Computed values

Compound & Space group & Case & Theory & Remark & Surface energy [J/m²] \\
\hline
orthorhombic FeAsCl & Pmn2$_{1}$, No. 31 & (010) surface, 22.9 Å thick film & DFT (r2SCAN) & doubtful: it includes the strain energy of another functional's geometry & 1.8 \\